First-principles data

We ran HSE06 on SnTiCa$_2$PN$_3$ (Pm, monoclinic) ((001) plane strained biaxially by -2.4%) and found that its calculated energy gap is 0.56 eV. When VCu$_2$NaS$_4$ (P$\bar{4}$2m, tetragonal) is calculated with LDA, the calculated lowest direct bandgap is 1.052 eV.